Calculated properties

We ran r2SCAN molecular dynamics on the recoil ejection of HfF from the surface of initially clean amorphous HfO₂ in which O is replaced by 2 F, 0.8 per square nanometre (outward-normal kick to the whole HfF group incl. shared ligands, 5 Hf-O and 1 F-Hf bonds to the surface, Hf 1.08 Å below the highest atom, 1.19 nm² cell, 0 K, one trajectory, 20.49 eV recoil, departing fragment = kicked atoms plus ligands that stayed on them, minus any that broke away) (remark: a learned potential made the glass) and found that its restoring (binding) force on the ejecting fragment at 108.02 fs is 3.31 eV/Å, its restoring (binding) force on the ejecting fragment at 136.25 fs is -0.13 eV/Å, its restoring (binding) force on the ejecting fragment at 163.72 fs is 0.65 eV/Å, its restoring (binding) force on the ejecting fragment at 194.13 fs is 4.55 eV/Å and its restoring (binding) force on the ejecting fragment at 233.54 fs is 2.29 eV/Å.